Calculated properties

According to HSE06 on r²SCAN geometries, an O atom (bonded to 1 In and 2 Ga; 3.69 Å from the defect) at interstitial H (charge -1; as a hydroxyl; nearest metals Ga at 2.2 Å, Ga at 2.3 Å, In at 2.7 Å, Ga at 3.3 Å and Ga at 3.6 Å) in amorphous In-Ga oxide (In:Ga = 1:5) (remark: such values missed their lab check; a learned potential made the glass; the structure isn't a minimum in HSE06; it may ionize in a larger cell; metals trap two of the electrons, and in HSE06 such forms are almost never as stable as charge +1) has a ¹⁷O quadrupole coupling constant (C_Q) of 4.22 MHz.
At the r²SCAN level, an O atom (bonded to 1 In and 2 Ga at 1.88 to 2.12 Å) in amorphous In-Ga oxide (In:Ga = 2:1) (defect-free, quenched sample 7) (remark: such values missed their lab check; a learned potential made the glass) shows a ¹⁷O quadrupole coupling constant (C_Q) of 3.79 MHz and a quadrupole asymmetry parameter η of 0.87.